{"compound": "WPd7", "space_group": "#139", "system": "Pd-site Au (next to 8 Pd and 4 W), 1 out of 28", "method": "HISS", "density of states within about 0.4 eV of the Fermi level [states/eV per atom]": 0.523}
{"compound": "tetragonal rutile VO2", "system": "vanadium-site Ti, 1 out of 8", "method": "optB88-vdW", "density of states within about 0.4 eV of the Fermi level [states/eV per atom]": 0.489, "spin polarisation near the Fermi level [%]": 82.50, "net spin moment of the cell [μB]": 6.976, "largest spin moment on one atom [μB]": 1.200}